Simulation summary

With DFT (PBE), we obtain for Zr5TaC4Si2 (space group P-3m1, trigonal) (on the lattice of TaTi5C4Si2) a density of states within about 0.4 eV of the Fermi level of 0.254 states/eV per atom.
With r2SCAN+rVV10, we obtain for Co5Rh2Ru2Ta3 (space group Pmm2, orthorhombic) (+1.5% biaxial strain in the (001) plane) a density of states within about 0.4 eV of the Fermi level of 0.882 states/eV per atom.
Calculations on Co2Pt3Si10 (space group I4/mmm) (-1.2% biaxial strain in the (001) plane) with DFT (r2SCAN) yield a density of states within about 0.4 eV of the Fermi level of 0.164 states/eV per atom, an energy relative to the unstrained cell of 2.332 meV/atom and a mean in-plane stress, positive in tension of -2.075 GPa.
With SCAN, we obtain for rhombohedral Bi (remark: doubtful) a density of states within about 0.4 eV of the Fermi level of 0.174 states/eV per atom.
Calculations on WNb (space group I4_1/amd, tetragonal) with AM05 yield a density of states within about 0.4 eV of the Fermi level of 0.692 states/eV per atom.
Calculations on Au3Ag4In5 (space group P3m1) (+1% biaxial strain in the (0001) plane) with PBE+D3(BJ) yield a density of states within about 0.4 eV of the Fermi level of 0.349 states/eV per atom, an energy relative to the unstrained cell of 1.184 meV/atom and a mean in-plane stress, positive in tension of 0.802 GPa.
With DFT (PBE), we obtain for VTi2HfO8 (space group Pmmm, orthorhombic) (+2% uniaxial strain along [001]) (remark: doubtful: the average over energy may be far from the value at the Fermi level itself, and can even change the other way) a density of states within about 0.4 eV of the Fermi level of 0.252 states/eV per atom.
Calculations on Ni3GeSi2 (space group P2_1/m, monoclinic) with DFT (LDA) yield a density of states within about 0.4 eV of the Fermi level of 0.306 states/eV per atom.
Calculations on NbSi5C5Sn (space group Pm) with DFT (PBEsol) yield a density of states within about 0.4 eV of the Fermi level of 0.191 states/eV per atom.
Calculations on Mo2W2Se3Te5 (space group Pm, monoclinic) (+1.5% uniaxial strain along [010]) with r2SCAN+rVV10 yield a density of states within about 0.4 eV of the Fermi level of 0.272 states/eV per atom, an energy relative to the unstrained cell of 1.976 meV/atom and a uniaxial stress, positive in tension of 1.590 GPa.
With DFT (r2SCAN), we obtain for Bi2Mn3Zr3 (space group R32, rhombohedral) (spins ferromagnetic) a density of states within about 0.4 eV of the Fermi level of 0.799 states/eV per atom, a spin polarisation near the Fermi level of 1.51 % and a largest spin moment on one atom of 3.555 μB.
With DFT (LDA), we obtain for NiMn (space group Amm2, orthorhombic) (remark: doubtful: the average over energy may be far from the value at the Fermi level itself, and can even change the other way) a density of states within about 0.4 eV of the Fermi level of 1.187 states/eV per atom.
With optB88-vdW, we obtain for HfZr4TiN6 (space group Cm) (-1.2% biaxial strain in the (100) plane) a density of states within about 0.4 eV of the Fermi level of 0.305 states/eV per atom.
Calculations on Ir8GeSi7 (space group Cm) (on the lattice of Ni8GeSi7) with DFT (LDA) yield a density of states within about 0.4 eV of the Fermi level of 0.325 states/eV per atom.
With revPBE, we obtain for WZrNb2Ta2N6 (space group P-6, hexagonal) (on the lattice of Ta2Nb2MoWN6) a density of states within about 0.4 eV of the Fermi level of 0.126 states/eV per atom.
With DFT (PBEsol), we obtain for Ti2Zr3HfN6 (space group P-3m1, trigonal) (+1% uniaxial strain along [11-20]) a density of states within about 0.4 eV of the Fermi level of 0.343 states/eV per atom, an energy relative to the unstrained cell of 1.244 meV/atom and a uniaxial stress, positive in tension of 3.755 GPa.
Calculations on SnZnO2 (space group P4mm) (at 1 GPa) with r2SCAN+rVV10 yield a density of states within about 0.4 eV of the Fermi level of 0.142 states/eV per atom.
With DFT (PBEsol), we obtain for NbZr2Sr3O9 (space group P-3m1, trigonal) (+2.25% uniaxial strain along [11-20]) a density of states within about 0.4 eV of the Fermi level of 0.197 states/eV per atom.
With DFT (LDA), we obtain for Ga3B3N5As (space group P3m1) a density of states within about 0.4 eV of the Fermi level of 0.120 states/eV per atom.
With DFT (PBE), we obtain for Zr2W2Se7Te (space group P3m1, trigonal) (on the lattice of W2Mo2Se7Te) a density of states within about 0.4 eV of the Fermi level of 0.448 states/eV per atom.
With DFT (r2SCAN), we obtain for Ti5NbHf2Si8 (space group Pmm2, orthorhombic) (+2.4% biaxial strain in the (010) plane, other dimensions held) a density of states within about 0.4 eV of the Fermi level of 0.535 states/eV per atom, an energy relative to the unstrained cell of 15.12 meV/atom and a mean in-plane stress, positive in tension of 6.172 GPa.
With r2SCAN+rVV10, we obtain for WTa3C4 (space group P2/m, monoclinic) a density of states within about 0.4 eV of the Fermi level of 0.325 states/eV per atom.
Calculations on Ni2FePt (space group Pmmm, orthorhombic) with revPBE (remark: not the ground state) yield a density of states within about 0.4 eV of the Fermi level of 1.346 states/eV per atom and a largest spin moment on one atom of 2.786 μB.
Calculations on MoW6N7 (space group P-6m2, hexagonal) with DFT (r2SCAN) yield a density of states within about 0.4 eV of the Fermi level of 0.507 states/eV per atom.
Calculations on AlVNa2O4 (space group C2/m, monoclinic) (spins ferromagnetic) with DFT (LDA) yield a density of states within about 0.4 eV of the Fermi level of 0.314 states/eV per atom, a spin polarisation near the Fermi level of 90.82 % and a largest spin moment on one atom of 1.618 μB.
Calculations on Zn6B2C3O3 (space group Pmm2, orthorhombic) with DFT (PBE) yield a density of states within about 0.4 eV of the Fermi level of 0.184 states/eV per atom.
With DFT (PBEsol), we obtain for Ge11Sn3 (space group Cm, monoclinic) a density of states within about 0.4 eV of the Fermi level of 0.068 states/eV per atom.
With DFT (r2SCAN), we obtain for Hf3As4 (space group I-43d, cubic) a density of states within about 0.4 eV of the Fermi level of 0.148 states/eV per atom.
Calculations on ReMoW2S8 (space group P-6m2, hexagonal) (+1.5% shear strain between [1-100] and [11-20]) with GFN1-xTB (tight binding) yield a density of states within about 0.4 eV of the Fermi level of 0.221 states/eV per atom, an energy relative to the unstrained cell of 0.547 meV/atom and a shear stress of 0.694 GPa.
Calculations on MoWNb2S8 (space group Cm, monoclinic) (-4.5% uniaxial strain along [001]) with PBE+D3(BJ) (remark: doubtful) yield a density of states within about 0.4 eV of the Fermi level of 0.450 states/eV per atom.
With DFT (r2SCAN), we obtain for Ni3CoSi8 (space group Pmmm, orthorhombic) (-1.5% biaxial strain in the (001) plane) a density of states within about 0.4 eV of the Fermi level of 0.143 states/eV per atom, an energy relative to the unstrained cell of 6.871 meV/atom and a mean in-plane stress, positive in tension of -5.955 GPa.
Calculations on WSiC2 (space group P3m1, trigonal) (at 8 GPa) with LAK yield a density of states within about 0.4 eV of the Fermi level of 0.294 states/eV per atom.